Computed values

tetragonal Co2 Ge1 P1 Y1 [I4mm, No. 107]
functional: HSE06
theoretical band gap: 0.00 eV

Pb2ZrTiO6 [R3m]
functional: r2SCAN
r2SCAN gap without the coupling: 3.00 eV

tetragonal B1 Ca1 Ru2 Sn2 [P4/mmm, No. 123]
functional: r2SCAN
theoretical band gap with spin-orbit coupling: 0.00 eV

tetragonal Mn3 Mo1 Pd12 [P4/mmm, No. 123]
functional: r2SCAN
electrons per atom (filled shells, Mo 4d): 5.0
band centre from the Fermi level (filled shells, Mo 4d): -3.12 eV
electrons per atom (filled shells, Mn 3d): 5.4
band centre from the Fermi level (filled shells, Mn 3d): -2.91 eV
electrons per atom (filled shells, Pd 4d): 9.3
band centre from the Fermi level (filled shells, Pd 4d): -2.87 eV

hexagonal B6 Cr1 Ta2 [P6/mmm, No. 191]
functional: r2SCAN
resistivity times mean free path along worst axis: 14.3 ×10⁻¹⁶ Ω m²
spin polarisation of current: -42 %

monoclinic Cl3 K1 Na1 Tl1 [P2$_1$/m, No. 11]
functional: r2SCAN+rVV10
mean Bader basin volume (K): 21.4 Å³
mean Bader basin volume (Na): 9.8 Å³
mean Bader basin volume (Tl): 34.2 Å³
mean Bader basin volume (Cl): 35.8 Å³

Cs2TlAlAs2 [Ibam]
functional: r2SCAN+rVV10
energy above hull: 70 meV/atom
cohesive energy: 2.84 eV/atom
density: 5.44 g/cm³
formation energy with spin-orbit coupling: -0.533 eV/atom

orthorhombic In3 La2 Si1 [Pmm2, No. 25]
functional: r2SCAN
mean Bader basin volume (La): 25.5 Å³
mean Bader basin volume (In): 29.0 Å³
mean Bader basin volume (Si): 27.1 Å³